Simulation summary

Na4Ga2SnO7 [P2_1] by r²SCANh → theoretical least direct gap 3.62 eV, theoretical band gap with spin-orbit coupling 3.62 eV, density 3.93 g/cm³, energy above competing phases 96 meV/atom
YInCl4 [P2/c] by r²SCAN+rVV10 → magnetic moment 0.00 μB per atom